Calculated properties

TPSS run on post-perovskite MgGeO3 (space group Cmcm), +0.5% biaxial strain in the (100) plane finished: energy relative to the unstrained structure = 0.493 meV per atom, half-trace of the in-plane stress tensor (compression negative) = 2.156 GPa
PET-OMat-S (machine-learned potential) run on Cu2InTa (space group Fm-3m), +3% biaxial strain in the (110) plane finished: energy relative to the unstrained structure = 16.57 meV per atom, half-trace of the in-plane stress tensor (compression negative) = 5.319 GPa
PET-OMat-S (machine-learned potential) run on ThSi2-type YSi2 (space group I41/amd), +3% uniaxial strain along [100], other dimensions held finished: energy relative to the unstrained structure = 5.067 meV per atom, longitudinal stress in uniaxial tension (+) or compression (−) = 2.671 GPa
PET-OMAD-S (machine-learned potential) run on ordered SnS0.25Se0.75 (space group R-3m), -3.6% uniaxial strain along [1-100], other dimensions held finished: energy relative to the unstrained structure = 9.096 meV per atom, longitudinal stress in uniaxial tension (+) or compression (−) = -3.280 GPa